PBEsol+D3 predicts that trigonal Mg3H4O5 (P-3m1) has a C33 of 158.1 GPa, a C44 of 28.91 GPa and an isotropic Poisson ratio (VRH) of 0.248.
PW91 predicts that PbAu2O4 (I41/a) (remark: doubtful: the gap is so narrow that the bands may be inverted) has a CBM effective mass of 1.09 m₀.
GGA-PBEsol gives GeTe (P63/mmc) a near-Fermi-level density of states (DOS, window half-width ≈ 0.2 eV) of 0.163 states/eV per atom, an avg. Fermi velocity vF of 6.557 10⁵ m/s and an E − E_rocksalt of 59.17 meV/atom.
PET-OMAD-S (machine-learned potential) gives hexagonal WSi2 (P6222) (+2.25% biaxial strain in the (10-10) plane) an elastic strain energy of 18.88 meV/atom and an average of the two in-plane principal stresses (tension taken as positive) of 9.693 GPa.
GGA-PBEsol gives ZnGeCSe (I212121) (at 5 GPa) a maximum distance from Ge to its first-shell neighbors of 1.927 Å and a relative volume variation of -4.327 %.
GGA-PBEsol predicts that tetragonal ordered Sn0.5Ge0.25Si0.25 (P-4m2) (remark: doubtful) has a VRH shear modulus G of 29.99 GPa, a Young's modulus (Voigt–Reuss–Hill average) of 76.52 GPa, a C11 of 101.8 GPa, a C12 of 25.25 GPa, a C13 of 42.73 GPa and a C33 of 86.45 GPa.
Measurements on CsBr (Pm-3m) find a band gap of 7.3 eV. B3LYP gives CsCl-type cesium bromide (Pm-3m) a calculated lowest direct band-gap energy E_dir of 6.176 eV.
AM05 gives orthorhombic ordered W0.5Mo0.5 (Cmmm) an enthalpy of formation of -0.01 eV per atom.
MACE-MPA-0 (machine-learned potential) predicts that tetragonal BaPbHf2O6 (P4/mmm) (+2.25% biaxial strain in the (110) plane, other dimensions held) has an elastic strain energy of 17.05 meV/atom and an average of the two in-plane principal stresses (tension taken as positive) of 7.846 GPa.
GGA-PBE gives monoclinic ordered Ga0.5Al0.5N (Cm) (-2% biaxial strain in the (010) plane) a lattice parameter a of 11.42 Å, a b-axis length of 3.215 Å, a length of lattice vector c of 5.380 Å, a crystal density of 4.754 g cm⁻³, a mean NN distance of 1.901 Å and a smallest first-neighbour distance of gallium of 1.942 Å.
DFT-LDA gives Al3PAs2 (I-4m2) an enthalpy of formation of -0.51 eV per atom.
rev-vdW-DF2 predicts that Ga2YBN4 (P3m1) has a crystal density of 5.626 g cm⁻³, a mean NN distance of 1.839 Å, a lattice parameter a of 3.136 Å, a length of lattice vector c of 10.23 Å and an average distance from the Y site to its 3 nearest neighbors of 2.166 Å.
PW91 predicts that hexagonal ZrMoCS (P-6m2) (on the lattice of TiMoCS) has a near-Fermi-level density of states (DOS, window half-width ≈ 0.2 eV) of 0.440 states/eV per atom.
In the lab, unstrained Mg5Hg3 (hP16 (Mn5Si3 type), P63/mcm) shows a band gap of 0 eV (a metal, no gap). GGA-PBE gives Mg5Hg3 (P63/mcm) (+3% shear strain between [1-100] and [11-20]) a calculated bandgap energy of 0.00 eV.
GGA-PBEsol gives HfTaNi6 (P-6m2) (+1% biaxial strain in the (11-20) plane) a lattice parameter a of 5.159 Å, a length of lattice vector c of 4.293 Å, a crystal density of 12.05 g cm⁻³, a mean NN distance of 2.487 Å, a smallest first-neighbour distance of tantalum of 2.547 Å and a maximum distance from Ta to its first-shell neighbors of 2.633 Å.
SevenNet-l3i5 (machine-learned potential) gives rhombohedral Pb2SnHfO6 (R3m) an enthalpy of formation of -1.98 eV per atom.